{"formula": "hexagonal La2Cu6P3(10-10) surface", "sg": "P-62m, #189", "case": "6.2 Å thick film", "xc": "GGA-PBEsol", "vacuum work function [eV]": 2.89}
{"formula": "LiNbO3-type zinc metagermanate", "sg": "R3c, #161", "case": "Cu on the Zn site (Cu_Zn), 1 out of 8", "xc": "r²SCAN", "energy of substitution [eV]": 2.48}